Computed values

Crystal, Space group, Method, Density of states within about 0.2 eV of the Fermi level [states/eV per atom], Mean Fermi velocity [10⁵ m/s]
Li3Ga, "Fm-3m, No. 225", HSE06 hybrid DFT, 0.341, 9.467